First-principles data

formula & symmetry & system & functional & theoretical band gap [eV] \\
\hline
La$_4$FeCuCo$_2$Ge$_8$ & Cm & - & MS-B86bl & 0.00 \\
Ni$_3$GeS$_4$ & Pmm2 & - & HSE06 hybrid DFT & 0.00 \\
Ga$_3$In$_4$As$_4$Sb$_3$ & R3m & at 4 GPa & HSE06 hybrid DFT & 0.79 \\
CdAl$_2$O$_4$ & Imma & +3% biaxial strain in the (001) plane & DSH & 5.02 \\
CaGaGe & P6$_3$/mmc & on the lattice of CaGaPb & GGA-PBEsol & 0.00 \\
Cr$_5$Ga$_2$C$_3$ & R$\bar{3}$m & - & r2SCAN meta-GGA & 0.00 \\
ordered In$_{0.4}$Ga$_{0.6}$As$_{0.4}$Sb$_{0.6}$ & R3m & - & WC & 0.00 \\
C$_{10}$H$_{12}$N$_2$ & Cc & at 1.5 GPa & DFT-LDA & 2.43 \\
Ru$_7$Ag & Fmm2 & - & r2SCAN meta-GGA & 0.00 \\
La2TaNbO8 & P2 & +2.25% shear strain between [100] and [010] & HSE06 hybrid DFT & 5.16 \\
beta-Mg$_2$V$_2$O$_7$ & - & +1% uniaxial strain along [010], other dimensions held & HISS & 5.40 \\
ordered Ge$_{0.375}$Sn$_{0.375}$Si$_{0.25}$ & Cm & - & r2SCAN meta-GGA & 0.33 \\